Calculated properties

Formula & System & Functional & Si-N Wiberg bond order (bond to the leaving group) & Intrinsic atomic orbital charge on the central Si [e] & Intrinsic atomic orbital charge on the leaving N [e] \\
\hline
TS2 of aqueous HF2⁻/NH4⁺ etching of the Si-N bond in Si(NH2)(OH)2-NH2, a silicon nitride cluster & 3 further explicit waters, etchant at 1 mol/L, its parts already together, associative path; at this point: Si-N breaks & ωB97M-V/SMD//B3LYP-D4 & 0.08 & 1.94 & -0.86 \\
second intermediate in the aqueous cleavage of the Si-N bond of Si(OH)3-NHSi(OH)3 (a cluster model of silicon nitride) by HO2⁻ (keeping its O-O bond) & 3 further explicit waters, etchant at 1 mol/L, associative path; at this point: adduct & ωB97M-V/SMD//B3LYP-D4 & 0.41 & 1.84 & -0.97 \\